First-principles data

Q: What does PBEsol+DMFT give for PdSnSeS2 (C2/m)?
A: The largest persistent d-electron local moment in the paramagnet is 0.000 Bohr magnetons and the largest equal-time local magnetic moment of any d shell is 0.815 Bohr magnetons.

Task: estimate the PBEsol+DMFT result for HfZrNbTe6 (P3m1).
Answer: largest persistent d-electron local moment in the paramagnet 0.324 Bohr magnetons, largest equal-time local magnetic moment of any d shell 1.803 Bohr magnetons and ratio of the quasiparticle effective mass to the band mass 1.148

Q: What does PBEsol+DMFT give for tetragonal Mo<sub>3</sub>Ta<sub>2</sub> (I4/mmm)?
A: The largest persistent d-electron local moment in the paramagnet is 0.063 Bohr magnetons, the largest equal-time local magnetic moment of any d shell is 1.739 Bohr magnetons and the ratio of the quasiparticle effective mass to the band mass is 1.064.

Q: What does PBEsol+DMFT give for rhombohedral MoNaCl<sub>6</sub> (R-3)?
A: The largest persistent d-electron local moment in the paramagnet is 0.891 Bohr magnetons, the largest equal-time local magnetic moment of any d shell is 1.810 Bohr magnetons and the ratio of the quasiparticle effective mass to the band mass is 1.784.

Task: estimate the PBEsol+DMFT result for L12-ordered Pt<sub>3</sub>Co.
Answer: largest persistent d-electron local moment in the paramagnet 1.767 Bohr magnetons and largest equal-time local magnetic moment of any d shell 1.988 Bohr magnetons

Task: estimate the PBEsol+DMFT result for hexagonal IrTiGe (P6<sub>3</sub>/mmc).
Answer: largest persistent d-electron local moment in the paramagnet 0.159 Bohr magnetons, largest equal-time local magnetic moment of any d shell 1.584 Bohr magnetons and ratio of the quasiparticle effective mass to the band mass 1.145

Q: What does PBEsol+DMFT give for tetragonal Ir<sub>3</sub>Fe (P4/mmm) (+3.6% equibiaxial strain in (110), other strain components zero)?
A: The largest persistent d-electron local moment in the paramagnet is 1.435 Bohr magnetons, the largest equal-time local magnetic moment of any d shell is 2.290 Bohr magnetons and the ratio of the quasiparticle effective mass to the band mass is 1.806.

Q: What does PBEsol+DMFT give for Ru2GeGa (P4/mmm)?
A: The largest persistent d-electron local moment in the paramagnet is 0.055 Bohr magnetons, the largest equal-time local magnetic moment of any d shell is 1.440 Bohr magnetons and the ratio of the quasiparticle effective mass to the band mass is 1.150.

Task: estimate the PBEsol+DMFT result for VNO (I41md) (on the lattice of NbNO).
Answer: largest persistent d-electron local moment in the paramagnet 0.000 Bohr magnetons and largest equal-time local magnetic moment of any d shell 1.552 Bohr magnetons

Q: What does PBEsol+DMFT give for Re2FeSn3 (Cmmm) (on the lattice of Mn2FeSn3)?
A: The largest persistent d-electron local moment in the paramagnet is 1.723 Bohr magnetons and the largest equal-time local magnetic moment of any d shell is 2.211 Bohr magnetons.

Task: estimate the PBEsol+DMFT result for tetragonal IrTaTi<sub>2</sub> (P4<sub>2</sub>/mmc).
Answer: largest persistent d-electron local moment in the paramagnet 0.180 Bohr magnetons, largest equal-time local magnetic moment of any d shell 1.617 Bohr magnetons and ratio of the quasiparticle effective mass to the band mass 1.159

Task: estimate the PBEsol+DMFT result for cubic Mo<sub>2</sub>MgO<sub>4</sub> (Fd-3m) (at p = 3 GPa).
Answer: largest persistent d-electron local moment in the paramagnet 0.382 Bohr magnetons, largest equal-time local magnetic moment of any d shell 1.759 Bohr magnetons and ratio of the quasiparticle effective mass to the band mass 1.469